First-principles data

Crystal	System	Functional	Remark	NQCC C_Q for ¹⁷O [MHz]
amorphous indium gallium zinc oxide with an atomic ratio of In:Ga:Zn = 1:3:6	O atom (bonded to 1 Ga and 2 Zn at 1.78 to 2.31 Å), defect-free, melt-quenched sample 6	LAK on r2SCAN geometries	such values missed their lab check; a learned potential made the glass; the sign means little, as η is near 1	4.12
a-InZnO (In:Zn = 2:1)	O atom (bonded to 4 In; 3.69 Å from the defect) at an O vacancy holding two H (charge 0; as two H on metals; the missing O was bonded to 1 In and 2 Zn; nearest metals Zn at 2.0 Å, In at 2.1 Å, Zn at 2.3 Å, In at 3.4 Å and In at 3.4 Å)	LAK on r2SCAN geometries	such values missed their lab check; a learned potential made the glass	2.44